{"compound": "TiAuIn", "space_group": "Cmcm, No. 63", "method": "r²SCAN+D3(BJ)+SOC", "remark": "doubtful: the average over energy may be far from the value at the Fermi level itself, and can even change the other way", "DOS near E_F (about ±0.4 eV) [states/eV per atom]": 0.811}
{"compound": "Ni3Si", "space_group": "Pm-3m", "system": "Mn substituting for Si, 1 in 8", "method": "r²SCAN", "DOS near E_F (about ±0.4 eV) [states/eV per atom]": 0.586, "spin polarisation near the Fermi level [%]": -23.45, "M_tot per cell [μ_B]": 7.906, "highest spin magnetic moment among all atomic sites [μ_B]": 3.740}